First-principles data

Q: What does DFT (LDA) give for antipolar orthorhombic Pbca HfO2 with an yttrium cation fraction of 12.5% and a compensating oxygen-vacancy concentration of 3.12% of O sites (on a (111) polar-phase template at -2% epitaxial strain, in its own energetically favored orientation, one Hf28Y4O62 quasirandom configuration) (remark: not checked against measurements)?
A: The energy relative to the polar Pca21 film is 4.1 meV per formula unit.

Task: estimate the DFT-PBEsol result for monoclinic (P21/c) HfO2 with Sc on 6.25% of the cation sites and compensating vacancies on 1.56% of the O sites (clamped to the polar phase's (111) plane at -2% biaxial strain, in its own lowest orientation, one quasi-random Hf30Sc2O63 cell) (remark: not checked against measurements; the monoclinic phase is strongly distorted).
Answer: energy relative to the polar Pca21 film -1.9 meV per formula unit

Q: What does DFT (LDA) give for N-doped m-HfO2 (P21/c), 3.12% of anion sites substituted, with 1.56% compensating O vacancies (lattice-matched to the (001) plane of the polar phase at 0% biaxial strain, in its own lowest-energy orientation, Hf32O61N2 supercell) (remark: not checked against measurements)?
A: The energy relative to the polar Pca21 film is -50.0 meV per formula unit.

Task: estimate the DFT-PBEsol result for Pca2₁ ZrO2 with an uncompensated oxygen-vacancy concentration of 1.56% of the O sublattice (lattice-matched to the (001) plane of the polar phase at +2% biaxial strain, in its own lowest-energy orientation, Zr32O63 supercell) (remark: not checked against measurements).
Answer: energy relative to the polar Pca21 film -7.8 meV per formula unit

Q: What does DFT (LDA) give for tetragonal (P42/nmc) HfO2 with La on 6.25% of the cation sites and compensating vacancies on 1.56% of the O sites (clamped to the polar phase's (001) plane at -2% biaxial strain, in its own lowest orientation, one quasi-random Hf30La2O63 cell) (remark: the same calculation in r2SCAN+rVV10 missed its lab check; the tetragonal cell is distorted, and is tetragonal only on average)?
A: The energy relative to the polar Pca21 film is 20.6 meV per formula unit.

Task: estimate the HSE06 on r2SCAN+rVV10 geometries result for antipolar orthorhombic Pbca HfO2 with a barium cation fraction of 6.25% and a compensating oxygen-vacancy concentration of 3.12% of O sites (on a (111) polar-phase template at -2% epitaxial strain, in its own energetically favored orientation, one Hf30Ba2O62 quasirandom configuration) (remark: not checked against measurements).
Answer: energy relative to the polar Pca21 film -38.3 meV per formula unit

Task: estimate the r2SCAN+rVV10 result for antipolar orthorhombic Pbca Hf0.5Zr0.5O2 with an erbium cation fraction of 6.25% and a compensating oxygen-vacancy concentration of 1.56% of O sites (on a (001) polar-phase template at -2% epitaxial strain, in its own energetically favored orientation, one Hf15Zr15Er2O63 quasirandom configuration) (remark: not checked against measurements).
Answer: energy relative to the polar Pca21 film -44.1 meV per formula unit

Task: estimate the r2SCAN+rVV10 result for antipolar orthorhombic Pbca HfO2 with an yttrium cation fraction of 6.25% and a compensating oxygen-vacancy concentration of 1.56% of O sites (on a (111) polar-phase template at +1% epitaxial strain, in its own energetically favored orientation, one Hf30Y2O63 quasirandom configuration) (remark: not checked against measurements).
Answer: energy relative to the polar Pca21 film -12.7 meV per formula unit

Q: What does DFT (LDA) give for gadolinium-doped HfO2 in the polar Pca2_1 phase, Gd on 6.25% of cation sites with compensating V_O on 1.56% of O sites (on a (001) polar-phase template at +2% epitaxial strain, in its own energetically favored orientation, one Hf30Gd2O63 quasirandom configuration) (remark: not checked against measurements)?
A: The energy relative to the polar Pca21 film is -14.3 meV per formula unit.

Task: estimate the DFT-r2SCAN result for polar orthorhombic (Pca21) ZrO2 with La on 6.25% of the cation sites and Nb on 6.25% of the cation sites (on a (001) polar-phase template at -2% epitaxial strain, in its own energetically favored orientation, one Zr28La2Nb2O64 quasirandom configuration) (remark: not checked against measurements).
Answer: energy relative to the polar Pca21 film -19.5 meV per formula unit

Q: What does DFT-PBEsol give for antipolar orthorhombic (Pbca) HfO2 with La on 6.25% of the cation sites and Nb on 6.25% of the cation sites (clamped to the polar phase's (001) plane at 0% biaxial strain, in its own lowest orientation, one quasi-random Hf28La2Nb2O64 cell) (remark: not checked against measurements)?
A: The energy relative to the polar Pca21 film is -12.4 meV per formula unit.

Task: estimate the DFT-PBEsol result for scandium-doped ZrO2 in the polar Pca2_1 phase, Sc on 12.5% of cation sites with compensating V_O on 3.12% of O sites (on a (001) polar-phase template at 0% epitaxial strain, in its own energetically favored orientation, one Zr28Sc4O62 quasirandom configuration) (remark: not checked against measurements).
Answer: energy relative to the polar Pca21 film 0.0 meV per formula unit

Task: estimate the DFT (LDA) result for ZrO2 in the tetragonal P42/nmc structure with Er replacing 6.25% of the cations, charge-balanced by vacancies on 1.56% of the O sites (on a (001) polar-phase template at 0% epitaxial strain, in its own energetically favored orientation, one Zr30Er2O63 quasirandom configuration) (remark: the same calculation in r2SCAN+rVV10 missed its lab check).
Answer: energy relative to the polar Pca21 film -3.6 meV per formula unit

Task: estimate the r2SCAN+rVV10 result for tetragonal (P42/nmc) Hf0.5Zr0.5O2 with Zn on 3.12% of the cation sites and compensating vacancies on 1.56% of the O sites (clamped to the polar phase's (001) plane at -2% biaxial strain, in its own lowest orientation, one quasi-random Zr16Hf15ZnO63 cell) (remark: this method missed its lab check).
Answer: energy relative to the polar Pca21 film 27.2 meV per formula unit

Q: What does HSE06 on r2SCAN+rVV10 geometries give for (Al, Nb) co-doped monoclinic HfO2 (P21/c) with 6.25% Al and 6.25% Nb on the cation sites (on a (001) polar-phase template at 0% epitaxial strain, in its own energetically favored orientation, one Hf28Al2Nb2O64 quasirandom configuration) (remark: not checked against measurements)?
A: The energy relative to the polar Pca21 film is -46.5 meV per formula unit.

Q: What does r2SCAN+rVV10 give for polar orthorhombic (Pca21) HfO2 with uncompensated vacancies on 3.12% of the O sites (clamped to the polar phase's (001) plane at +2% biaxial strain, in its own lowest orientation, Hf32O62 cell) (remark: not checked against measurements)?
A: The energy relative to the polar Pca21 film is -8.6 meV per formula unit.

Q: What does DFT-PBEsol give for antipolar orthorhombic Pbca Hf0.5Zr0.5O2 with a strontium cation fraction of 3.12% and a compensating oxygen-vacancy concentration of 1.56% of O sites (on a (001) polar-phase template at -2% epitaxial strain, in its own energetically favored orientation, one Zr16Hf15SrO63 quasirandom configuration) (remark: not checked against measurements)?
A: The energy relative to the polar Pca21 film is -42.6 meV per formula unit.

Task: estimate the DFT (LDA) result for monoclinic (P21/c) HfO2 with In on 6.25% of the cation sites and compensating vacancies on 1.56% of the O sites (clamped to the polar phase's (001) plane at 0% biaxial strain, in its own lowest orientation, one quasi-random Hf30In2O63 cell) (remark: not checked against measurements).
Answer: energy relative to the polar Pca21 film -40.9 meV per formula unit

Task: estimate the DFT-r2SCAN result for antipolar orthorhombic Pbca ZrO2 with a lutetium cation fraction of 6.25% and a compensating oxygen-vacancy concentration of 1.56% of O sites (on a (111) polar-phase template at -2% epitaxial strain, in its own energetically favored orientation, one Zr30Lu2O63 quasirandom configuration) (remark: not checked against measurements).
Answer: energy relative to the polar Pca21 film -8.8 meV per formula unit

Task: estimate the DFT (LDA) result for Pca2₁ Hf0.5Zr0.5O2 with an uncompensated oxygen-vacancy concentration of 1.56% of the O sublattice (on a (111) polar-phase template at -2% epitaxial strain, in its own energetically favored orientation, one Hf16Zr16O63 quasirandom configuration) (remark: not checked against measurements).
Answer: energy relative to the polar Pca21 film -0.2 meV per formula unit

Q: What does DFT-r2SCAN give for polar orthorhombic (Pca21) ZrO2 with N on 3.12% of the anion sites and compensating vacancies on 1.56% of the O sites (lattice-matched to the (001) plane of the polar phase at -2% biaxial strain, in its own lowest-energy orientation, Zr32O61N2 supercell) (remark: not checked against measurements)?
A: The energy relative to the polar Pca21 film is -25.0 meV per formula unit.

Q: What does DFT (LDA) give for Be-doped m-Hf0.5Zr0.5O2 (P21/c), 3.12 cat% Be, with 1.56% compensating O vacancies (on a (111) polar-phase template at +2% epitaxial strain, in its own energetically favored orientation, one Zr16Hf15BeO63 quasirandom configuration) (remark: not checked against measurements)?
A: The energy relative to the polar Pca21 film is -28.0 meV per formula unit.

Q: What does DFT (LDA) give for Hf0.5Zr0.5O2:Ti (Pca2₁, Ti on 12.5% of cation sites) (on a (001) polar-phase template at 0% epitaxial strain, in its own energetically favored orientation, one Hf14Zr14Ti4O64 quasirandom configuration) (remark: not checked against measurements)?
A: The energy relative to the polar Pca21 film is 0.0 meV per formula unit.

Task: estimate the DFT-PBEsol result for antipolar orthorhombic (Pbca) HfO2 with Ce on 12.5% of the cation sites (clamped to the polar phase's (001) plane at +2% biaxial strain, in its own lowest orientation, one quasi-random Hf28Ce4O64 cell) (remark: not checked against measurements).
Answer: energy relative to the polar Pca21 film -12.4 meV per formula unit